PET-OMAD-S (machine-learned potential) predicts that PNO (P-4) has a ΔE (vs. I212121 phase) of 96.73 meV per atom.